Computed values

glassy SiO2, one Ne atom, passing through a ring of 7 Si and 7 O at one periodic cell's bottleneck, centred 2.26 Å from the nearest atom of the undisturbed structure, closest contact 2.43 Å between Ne of the gas and O of the glass by r2SCAN+rVV10 (remark: not checked against measurements; a learned potential made the glass) → gas permeation barrier, taken as the maximum insertion energy along the easiest path through the glass with respect to the free gas 0.26 eV, overall diffusion barrier along the optimal minimum-energy path (MEP) through the glass, referenced to the lowest-energy site 0.42 eV, zero-point vibrational energy correction to the permeation barrier height 0.03 eV